DFT results

Q: What does r²SCAN give for La6Pd13Zn4 (Im-3m)?
A: The dω/dP of the highest-frequency phonon is 4.7 cm-1/GPa, the mode Grüneisen parameter of the highest-frequency phonon is 2.59, the minimum mode Grüneisen parameter γ_min (ω ≥ 50 cm-1) is 0.6 and the elastic bulk modulus is 105 GPa.

Task: estimate the r²SCAN result for BaPd2P2 (P4/mmm).
Answer: room-temperature resistivity 17.0 μΩ·cm

Task: estimate the r²SCAN result for epsilon-Co (P4132) (at 300 kelvin).
Answer: cutoff frequency for 50% of the phonon heat transport 68 1/cm and cutoff frequency for 90% of the phonon heat transport 238 1/cm

Task: estimate the r²SCAN result for Nd2AlO3N (I4mm) (remark: without LO-TO splitting).
Answer: maximum zone-center phonon frequency (no LO-TO splitting) 712 1/cm

Task: estimate the r²SCAN result for LaMoN3 (R3c).
Answer: max. longitudinal piezo coefficient e 5.95 C/m², longitudinal piezoelectric d constant maximised over direction 140 pC/N, max. shear d coefficient 287 pC/N, absolute hydrostatic piezoelectric constant d_h 18.1 pC/N, maximum longitudinal g coefficient 97.3 mV m/N and highest electromechanical coupling constant K² (thickness mode) 30.2 %

Task: estimate the r²SCAN result for SrNb2O6 (P21/c) (at 300 kelvin).
Answer: cutoff frequency for 50% of the phonon heat transport 65 1/cm and cutoff frequency for 90% of the phonon heat transport 182 1/cm

Q: What does r²SCAN give for SrBi6V4O20 (P-1)?
A: The distance to the convex hull is 0.0 meV atom⁻¹, the E_coh is 5.04 eV atom⁻¹, the crystal density is 6.70 g/cm3 and the SOC-corrected formation energy is -2.014 eV atom⁻¹.

Task: estimate the r2SCAN+rVV10 and r2SCAN result for ordered Hg0.25Zn0.75Se (Pmn21) (remark: signs depend on the cell's orientation).
Answer: piezoelectric constant d15 -5.8 pC/N, piezoelectric constant d24 -5.8 pC/N, piezoelectric constant d31 -1.8 pC/N, piezoelectric constant d32 -1.8 pC/N and piezoelectric constant d33 2.6 pC/N

Task: estimate the r²SCAN result for Cu2GaAlSe4 (I-42m).
Answer: max. thickness-shear k² 0.0 %, maximum e_31,f of a clamped film 0.03 C/m² and maximum thin-film energy harvesting figure of merit 0.01 GPa

Q: What does HSE06 + SOC give for mobile holes (h⁺) in IrBr3 (C2/m)?
A: The Seebeck coefficient at 300 K and a carrier concentration of 1e+18 cm⁻³ is 689 μV/K, the Seebeck coefficient at 300 K and a carrier concentration of 1e+19 cm⁻³ is 492 μV/K, the Seebeck coefficient at 300 K and a carrier concentration of 1e+20 cm⁻³ is 302 μV/K and the Seebeck coefficient at 300 K and a carrier concentration of 1e+21 cm⁻³ is 138 μV/K.

Q: What does r²SCAN give for CoInCrS3 (P21/m)?
A: The u_rms(Co) along a at 298 K is 0.112 Å, the square root of the b-axis mean-square displacement of Co at 298 K is 0.094 Å, the root-mean-square displacement of cobalt along the c axis at 298 K is 0.088 Å, the u_rms(In) along a at 298 K is 0.231 Å, the square root of the b-axis mean-square displacement of In at 298 K is 0.209 Å and the root-mean-square displacement of indium along the c axis at 298 K is 0.263 Å.

Task: estimate the r2SCAN+U result for LaCo3O6 (C2/m) (at 300 kelvin).
Answer: phonon thermal conductivity 30 W/m-K, κ_lat without phonon-isotope scattering 30 W/m-K, κ_lat (grain size 100 nm) 20 W/m-K, thermal diffusivity of the lattice 12 mm²/s, isochoric heat capacity per unit volume 2.52 MJ/(m³ K) and anharmonic linewidth/frequency (heat-capacity-weighted, %) 0.55

Q: What does r²SCAN give for Ca2Al2O5 (Ima2)?
A: The average vibrational frequency of the calcium atoms is 238 1/cm, the average vibrational frequency of the aluminum atoms is 440 1/cm and the average vibrational frequency of the oxygen atoms is 455 1/cm.

Q: What does r²SCAN give for 1111-type CaFeAsF (at 600 kelvin)?
A: The κ_L along a is 4.0 W/m-K, the κ_ph ∥ b is 4.0 W/m-K and the c-axis lattice thermal conductivity is 1.8 W/m-K.

Q: What does r²SCAN give for BaTi2O5 (C2) (at 300 kelvin)?
A: The κ_L along a is 2.8 W/m-K, the κ_ph ∥ b is 3.1 W/m-K and the c-axis lattice thermal conductivity is 2.5 W/m-K.
Measurements on it find a thermal conductivity of 0.0302 W/(cm K), or 3.02 W/(m K) (328.3 K).

Q: What does r²SCAN give for Zn4O3S (I-42m)?
A: The computed minimum direct energy gap is 1.33 eV.